formula, symmetry, case, measured, method, result
Ti2CrRh, "P4/mmm, #123", -, -, DFT-LDA, mean atomic volume 13.4 Å3/atom
MoTe2, "P2_1/m, #11", -, -, DFT-LDA, DOS within ~0.4 eV of EF 0.378 states/eV per atom
CaMgP2Se6, "R3, #146", "isolated sheet, 1 layer", -, rVV10, calculated Eg^dir 2.006 eV
Sc3Ni8In, "P3m1, #156", -, -, r²SCAN, heat of formation -0.44 eV per atom
yavapaiite-type BaHfP2O8, -, -, -, GGA-PBEsol, electron effective mass m* 1.10 m_e
TaPtSe2Te2, "P-3m1, #164", "P-for-Se substitution (P_Se), 1 in 8", -, HSE, DOS within ~0.4 eV of EF 0.306 states/eV per atom
wadsleyite (Mg2SiO4), -, "Pb-for-Si substitution (Pb_Si), 1 in 8", "undoped Mg2SiO4 (forsterite, Pnma): band gap 8.8 eV", DD-r2SCANH, calculated widest gap in the density of states around EF 6.046 eV; calculated E_gap (HOMO-LUMO) 6.046 eV
SnSi3C2Ge2, Pm, "Nb substituting for Sn (site 1 of 2), 1 in 4", -, r²SCAN, energy of substitution 0.41 eV
ordered Cd0.8Zn0.2Se0.2Te0.8(11-20) surface, "R3m, #160", 4.5 Å film, -, HSE, conduction band minimum below the vacuum level 3.19 eV
TiVMo2N4, P-6m2, "(11-20) surface, 7.0 Å film", -, HSE, calculated energy gap 0.00 eV
AcAlS3, C2/m, "Cl substituting for S (next to 2 Al), 1 in 18", -, HSE, calculated widest gap in the density of states around EF 2.695 eV; calculated E_gap (HOMO-LUMO) 0.000 eV
Mo2GaC MAX phase, "P6_3/mmc, #194", -, -, HSE, DOS within ~0.4 eV of EF 0.435 states/eV per atom